formula & symmetry & case & theory & remark & result \\
\hline
second transition state in the aqueous cleavage of the Si-N bond of Si(NH2)F2-NHSiH3 (a cluster model of silicon nitride) by acid hydrolysis with H3O⁺ & - & 3 further explicit waters, etchant at 1 mol/L, associative path; at this point: H transfer & B3LYP-D4/C-PCM & - & Si(central)–N(leaving) bond length 1.710 Å; imaginary frequency magnitude 479 1/cm \\
wurtzite GaN alloyed with Zn and Hf at 8.33% and 8.33% of the cation sites, respectively & - & zero external stress, single Ga$_{40}$Zn$_{4}$Hf$_{4}$N$_{48}$ SQS cell, concerted ferroelectric switching via layered hexagonal geometry & r²SCAN+rVV10 & - & volume per cation site (TS) 22.78 Å3; c/a ratio at the saddle point 1.409; theoretical band gap E$_{g}$ (at the transition state) 1.71 eV \\
amorphous In-Ga-Zn oxide (In:Ga:Zn = 1:3:6) & - & O atom (bonded to 1 Ga and 2 Zn at 1.80 to 1.88 Å), defect-free, quenched sample 3 & LAK on r²SCAN geometries & such values missed their lab check; a learned potential made the glass & C_Q (e²qQ/h) of ¹⁷O 4.61 MHz \\
Cl solute at the Σ9(114)[1$\bar{1}$0] STGB in fcc Rh & - & Rh substitutional site, 1.4 Å off the boundary plane, 1 solute/1.23 nm² & r2SCAN & this method missed its lab check & E$_{seg}$ relative to a substitutional site in bulk Rh (negative if bound) -0.80 eV \\
Al(CH$_{3}$)$_{2}$Cl* fragmentation step giving Al(CH$_{3}$)Cl* + CH$_{3}$* on an Co(0001) slab & - & - & harmonic transition-state theory on RPBE//rev-vdW-DF2 & it probably has a faster way to split; only an estimate, as no saddle converged; a reactant or product has no intact minimum & log10 k$_{b}$ (s⁻¹ per site, unit coverages) at 300 °C 1.9 \\
the Σ9 (110) twist grain boundary in bcc Nb & - & - & LAK + Landauer transport & the same calculation in r2SCAN missed its lab check & AR 0.739 fΩ m²; R̄ 57.7 %; Landauer conductance per unit cross-sectional area 0.7803 ×10¹⁵ S/m² \\
Ir on Ti's site in amorphous TiB2 & - & mean over sites & PBEsol on r²SCAN geometries & not checked against measurements; a learned potential made the glass & substitution energy with bulk Ir and bulk Ti as reference states 1.35 eV \\
Si(100)-(2×1), with one H on each dimer atom & - & reaction H2 → H* + H* (opening one of the surface's Si-Si bonds), 1.18 nm² cell & r²SCAN+rVV10 & - & H-Si distance at the transition state (a bond that the reaction forms, shorter of two) 1.79 Å; H-Si distance at the transition state (a bond that the reaction forms, longer of two) 2.25 Å; H-H distance at the transition state, for a bond that the reaction breaks 0.88 Å; Si-Si distance at the transition state, for a bond that the reaction breaks 3.15 Å; lower limit of the transition-state imaginary frequency 1003 1/cm; zero-point energy of the transition state less that of the separated reactants 0.07 eV \\
Os (osmium) & P6$_{3}$/mmc & r2SCAN-relaxed structure & LAK + Boltzmann transport with a constant relaxation time & the same calculation in r2SCAN missed its lab check on Hall coefficients for a constant mean free path; the mean Hall coefficient's sign depends on the scattering that is assumed & ordinary low-field Hall coefficient R$_{H}$ for B ∥ a at 295 K (negative for electrons) 0.152 ×10⁻¹⁰ m³/C; normal Hall coefficient at 295 K in a weak magnetic field parallel to c (negative for n-type conduction) -0.351 ×10⁻¹⁰ m³/C; directional mean of the ordinary Hall coefficient for ω$_{cτ}$ ≪ 1 at 295 K (R$_{H}$ < 0 for electrons) -0.016 ×10⁻¹⁰ m³/C \\
gaseous TaF(OH)⁻ & - & triplet, anion of: fluoro(hydroxo)tantalum & ωB97X-D3(BJ) & a ground state's spin is unsure & Ta–F separation 1.931 Å; Ta–O separation 1.920 Å; fluorine–tantalum–oxygen angle 180 ° \\
Zr-Rh-In compound Zr$_{5}$Rh$_{2}$In$_{4}$ & Pbam & r²SCAN meta-GGA geometry, axes labelled b, a, c from longest to shortest & PBEsol + Boltzmann transport with a constant mean free path & the same calculation in r2SCAN missed its lab check; so anisotropic that a polycrystal's value can lie far from the mean & ordinary low-field Hall coefficient R$_{H}$ for B ∥ a at 295 K (negative for electrons) -12.6 ×10⁻¹⁰ m³/C; ordinary low-field Hall coefficient R$_{H}$ for B ∥ b at 295 K (negative for electrons) -7.19 ×10⁻¹⁰ m³/C; normal Hall coefficient at 295 K in a weak magnetic field parallel to c (negative for n-type conduction) -47.5 ×10⁻¹⁰ m³/C; directional mean of the ordinary Hall coefficient for ω$_{cτ}$ ≪ 1 at 295 K (R$_{H}$ < 0 for electrons) -22.4 ×10⁻¹⁰ m³/C \\
a-MoO$_{3}$ surface (4.1 OH nm⁻²) representing the native oxide of molybdenum & - & reaction OH* + EtOH → OEt* + H2O (EtOH = ethanol), surface cell area 1.46 nm² & optB88-vdW//r²SCAN+rVV10 & r2SCAN+rVV10 missed its lab check on barriers; one patch of a glass that a learned potential made & ΔE‡ (from the adsorbed state) 0.94 eV; ΔE$_{TS}$ (vs. separated reactants) -0.26 eV \\
monoclinic Hf$_{0.5}$Zr$_{0.5}$O$_{2}$ (P21/c) & - & in-plane cell vectors of the polar phase's (011) plane scaled by +1% biaxial strain, own orientation of lowest energy, one special quasi-random Hf$_{16}$Zr$_{16}$O$_{64}$ cell & PBEsol & not checked against measurements & orientationally averaged static dielectric constant, clamped cell 21.0; static permittivity normal to the film (at fixed strain, with its long axis in the film's plane and its twofold axis at about 45° to the film's normal) 23.3; mean high-frequency relative permittivity 5.20; smallest eigenvalue of the static ε$_{r}$ tensor at zero strain change 15.9; intermediate principal static dielectric constant (strain-clamped) 23.2; greatest principal value of the static relative permittivity tensor at zero strain change 24.0 \\
methyl-functionalized amorphous SiO$_{2}$ (model of SiOCH) with 2.8 Si-CH$_{3}$/nm² and 1.4 OH/nm² & - & reaction O-H* + SiMe3(NMe2) → O-SiMe3* + HNMe2 (SiMe3(NMe2) = (dimethylamino)trimethylsilane), surface cell area 1.45 nm² & optB88-vdW//r²SCAN+rVV10 & r2SCAN+rVV10 missed its lab check on barriers; one patch of a glass that a learned potential made; the slab may have a lower form & ΔE‡ (from the adsorbed state) 0.49 eV; ΔE$_{TS}$ (vs. separated reactants) -0.49 eV \\
SiC (carborundum) & F$\bar{4}$3m & knocked-on carbon atom, 184-atom simulation box at 0 K, individual trajectory at recoil energy 22.6 eV, 4 bonded Si neighbours, impulse along [1 0.08 0.09] at 55° to the direction towards one of them, C atom 4.3 Å forward along the recoil axis and 0.5 Å off it & r²SCAN molecular dynamics & - & kinetic energy of the primary knock-on atom at 270.63 fs 0.16 eV \\
gaseous Zn(tBu)2⁻ & - & doublet, anion of: bis(tert-butyl)zinc & ωB97X-D3(BJ) & the ion is at best metastable & Zn(center)–C(ligand) distance 2.068 Å; angle between two Zn–C bonds 126 ° \\
GaMe3 adsorbed on hydroxylated α-Al2O3(0001), with 15.3 bridging OH per nm² & - & coverage 0.73 per nm², intact & r²SCAN+rVV10 & - & minimum Ga-O distance between adsorbate Ga and surface O 2.12 Å; largest change in d(Ga–C) from the free to the adsorbed molecule 0.036 Å \\
initially clean Ir(111) after adsorption of 1.3 F atoms per nm² & - & reaction F(g) → F(surface), 0.76 nm² supercell & rev-vdW-DF2//r²SCAN+rVV10 & r2SCAN+rVV10 missed its lab check & average reaction energy from zero to this coverage -3.63 eV \\
bare (110) face of RuAl & - & surface Ru atom (bonded to 6 Al and 4 Ru, and to C of the adsorbate; 0.1 Å above the adsorbate-free surface's top heavy atom; one of 2 alike) beside reacted Mo(CO)6 (split into C5MoO5 (on Al and Ru) and CO (on Al and Ru)), coverage 1.00 × 10¹⁴ cm⁻² & r²SCAN on r²SCAN+rVV10 geometries & other products may be lower & Q$_{Bader}$ of Ru (ground state) -1.52 e; atoms-in-molecules (AIM) charge on Ru with the core vacancy present and its charge counted -1.40 e; initial-state Ru 3d5/2 CLS range over like atoms (max − min) 0.16 eV \\
atomic H adsorbed on Sc/Si-terminated ScSi(010) (axes c < a < b) & - & - & r²SCAN+rVV10//rev-vdW-DF2 & the same calculation in rev-vdW-DF2 missed its lab check & ΔE$_{f}$ (vs. H$_{2}$(g)) -0.43 eV \\
amorphous indium-zinc oxide (1:1 In:Zn) & - & Zn atom (bonded to 4 O at 1.87 to 2.09 Å), quenched structure 3, no defects & r²SCAN with semicore states & such values missed their lab check; a learned potential made the glass & zinc-67 quadrupolar coupling C_Q -25.9 MHz \\
bare (100) face of TiN & - & Si atom (in H9NSi3; bonded to 2 H and N, and to N of the surface) of reacted trisilylamine (rearranged), coverage 0.86 × 10¹⁴ cm⁻² & r²SCAN ΔSCF on r²SCAN+rVV10 geometries & not checked against measurements; other products may be lower & ΔE$_{B}$(Si 2p3/2) relative to Si bound to 3 H and N in gaseous SiH$_{3}$(NSi$_{2}$H$_{6}$), after adding the work function Φ of the adsorbate-free surface -2.55 eV; initial-state part of the Si 2p3/2 shift (relative to Si bonded to 3 H and N in gaseous SiH3(NSi2H6), after adding the adsorbate-free surface's work function) -0.04 eV; final-state (screening) part of the Si 2p3/2 shift (relative to Si bonded to 3 H and N in gaseous SiH3(NSi2H6), after adding the adsorbate-free surface's work function) -2.51 eV \\
layered h-AlN (constrained flat) doped with 4.17 cat.% Ca and with O on 4.17% of the anion sites & - & zero pressure, one Al$_{46}$Ca$_{2}$N$_{46}$O$_{2}$ SQS & PBEsol & not checked against measurements & cell parameter a 3.321 Å; cell parameter c 4.195 Å \\
regular Zn–O bond near the interface between amorphous InGa$_{3}$Zn$_{2}$O$_{8}$ and amorphous HfO$_{2}$ on top of it & - & 0.2 Å into the amorphous InGa3Zn2O8 from interface 2, total charge 0, reaction: Zn-O + H2 → Zn-H + H-O & r2SCAN & one path at one site in one model; not checked against measurements & forward barrier height 0.12 eV; barrier height for the reverse reaction 0.72 eV; reaction energy, ΔE -0.61 eV \\